{"formula": "Zr4PtZn(100) surface", "sg": "C2/m, No. 12", "case": "21.4 Å film", "xc": "MACE-MPA-0 (machine-learned potential)", "surface energy [J/m²]": 1.91}